{"compound": "diamond cubic silicon", "space_group": "Fd3̄m", "system": "Siᵢ defect, charge +1, spin 1/2, about C3v symmetry, nucleus: Si with 4 Si at 2.35 to 2.38 Å, 3.06 Å from the atom with the most spin, mean of 3 alike", "method": "r²SCAN on HSE06 geometries", "remark": "this charge is never the stable one; the isotropic part lacks core polarization", "isotropic ²⁹Si hyperfine parameter A_iso [MHz]": -16.2, "axial component b of the ²⁹Si hyperfine tensor (A∥ = a + 2b) [MHz]": -1.58}